First-principles data

compound; system; theory; remark; shortest bond from adsorbate Si to surface Ru [Å]; shortest bond from adsorbate H to surface Ru [Å]; longest Si-H bond length within the adsorbate [Å]
SiH4 adsorbate on Ru(0001) with a preadsorbed Me-amd density of 3.1 nm⁻²; 1.59 nm² cell, Me-amd: N,N'-dimethylacetamidinate; rev-vdW-DF2; "an adsorbed state may be short-lived; it may split as it lands"; 2.34; 1.68; 1.85